First-principles data

compound; symmetry; case; method; result
InGa₂Al₂Sb₅; Cm, no. 8; +0.8% isotropic strain within the (010) plane; PBE; "maximum first-shell Ga–neighbour separation r_max 2.726 Å; strain perpendicular to the (010) plane -0.444 %"
Hf₂Au₃Ga₃; Amm2, no. 38; ε_[001] = -0.8%, uniaxial; PBEsol; "maximum first-shell Ga–neighbour separation r_max 3.154 Å; mean transverse strain ε_trans 0.314 %"